DFT results

the reaction Ir(C2H4)2(acac)* + O* → Ir(CH3C(O)CC(CH3)O)(C2H4)2* + OH* on Ir(211), acac: acetylacetonate
functional: harmonic transition-state theory on rev-vdW-DF2
remark: this method missed its lab check on barriers
log10 of the forward rate constant in s⁻¹ (200 °C, per site at unit coverages): -3.4
log10 of the forward rate constant in s⁻¹ (300 °C, per site at unit coverages): -0.6
log10 of the forward rate constant in s⁻¹ (400 °C, per site at unit coverages): 1.5
log10 of the backward rate constant in s⁻¹ (300 °C, per site at unit coverages): -13.4

the reaction CH3NH2* → CH3* + NH2* on Al/Rh-terminated RhAl(110)
functional: harmonic transition-state theory on RPBE//rev-vdW-DF2
log10 of the forward rate constant in s⁻¹ (200 °C): -8.9
log10 of the forward rate constant in s⁻¹ (300 °C): -5.1
log10 of the forward rate constant in s⁻¹ (400 °C): -2.5
log10 of the backward rate constant in s⁻¹ (300 °C, per site at unit coverages): -2.9
log10 of the reaction probability per collision from the gas (300 °C): -18.0